DFT results

CuNbS2 (P6_3mc) by DFT-PBE -> density 5.53 g/cm³, energy above competing phases 2 meV/atom, cohesive energy 5.00 eV/atom, states at Fermi level 0.04 per eV per atom
PbCuSeF (P4/nmm) by DFT-r2SCAN -> density 8.31 g/cm³, energy above competing phases 23 meV/atom, cohesive energy 3.69 eV/atom
CsAgCdTe2 (I-4m2) by r2SCAN+rVV10 -> density 6.10 g/cm³, energy above competing phases -10 meV/atom, cohesive energy 2.78 eV/atom
BaSrBr2F2 (P4mm) by DFT-r2SCAN -> density 4.93 g/cm³, cohesive energy 4.78 eV/atom
EuB2 (P6/mmm) by DFT-r2SCAN -> density 7.48 g/cm³, cohesive energy 5.05 eV/atom, states at Fermi level 0.69 per eV per atom
calcium fluorotitanate (Fm-3m) by r2SCAN+U -> density 2.39 g/cm³, energy above competing phases -54 meV/atom
Ba2Pt2Zn (I4/mmm) by DFT-r2SCAN -> density 7.61 g/cm³, cohesive energy 3.98 eV/atom, states at Fermi level 0.253 per eV per atom
gamma-Fe2WO6 by r2SCAN+U+rVV10 -> density 6.88 g/cm³, energy above competing phases 0 meV/atom
TlLaS4 (P4/nbm) by DFT-r2SCAN -> density 5.12 g/cm³, energy above competing phases 30 meV/atom, cohesive energy 4.13 eV/atom
Ba2SrSnN (P4/mmm) by DFT-PBEsol -> density 5.34 g/cm³, states at Fermi level 1.18 per eV per atom
Sm6O8(O2) (C2/m) by DFT-r2SCAN -> density 7.62 g/cm³, energy above competing phases 41 meV/atom
CaCl2·6H2O (P321) by r2SCAN+D3 -> density 1.79 g/cm³, energy above competing phases -2 meV/atom; vs measured: density = 1.68 g/cm³ (antarcticite)
CsMnWBr6 (Pmma) by r2SCAN+U+rVV10 -> density 4.51 g/cm³, energy above competing phases 52 meV/atom
CsCl-type sodium hydride by DFT-r2SCAN -> density 1.58 g/cm³, energy above competing phases 156 meV/atom, cohesive energy 1.84 eV/atom; vs measured: NaH (Fm-3m): cohesive energy = 91.7 kcal/mol (atomization energy per formula unit); NaH (rock salt, Fm-3m): density = 1.38 g/cm³ (direct determination)
BaGe2As2 (P42mc) by r2SCAN+rVV10 -> density 5.43 g/cm³, energy above competing phases -18 meV/atom, cohesive energy 3.93 eV/atom; vs measured: density = 5.37 g/cm³ (single crystal, measured density)
NbVC2 (R-3m) by DFT-r2SCAN -> density 6.87 g/cm³, energy above competing phases 84 meV/atom, cohesive energy 7.12 eV/atom, states at Fermi level 0.39 per eV per atom
Ca3SnTe4 (R-3m) by DFT-r2SCAN -> density 4.76 g/cm³, energy above competing phases 25 meV/atom, cohesive energy 3.81 eV/atom
Nb9Rh (P4/mmm) by DFT-PBE -> density 8.81 g/cm³, energy above competing phases 29 meV/atom, cohesive energy 6.96 eV/atom, states at Fermi level 1.14 per eV per atom
CsBi(SO4)2 (P-3) by DFT-r2SCAN -> density 4.24 g/cm³, energy above competing phases 31 meV/atom, cohesive energy 4.29 eV/atom
cubic perovskite CaFeO3 (Pm-3m) by DFT-r2SCAN -> density 4.55 g/cm³, energy above competing phases 32 meV/atom, cohesive energy 5.30 eV/atom, states at Fermi level 0.17 per eV per atom
TaMnB4 (P6/mmm) by DFT-r2SCAN -> density 9.02 g/cm³, energy above competing phases 50 meV/atom, cohesive energy 6.51 eV/atom, states at Fermi level 0.28 per eV per atom
NdThOs3Si3 (P4/nmm) by DFT-PBEsol -> density 11.78 g/cm³, states at Fermi level 0.57 per eV per atom
UNb3B6 (Amm2) by DFT-PBE -> density 8.06 g/cm³, energy above competing phases 506 meV/atom, cohesive energy 6.71 eV/atom, states at Fermi level 0.55 per eV per atom
Li4NH (I41/a) by DFT-PBE -> density 1.22 g/cm³, energy above competing phases -1 meV/atom, cohesive energy 2.72 eV/atom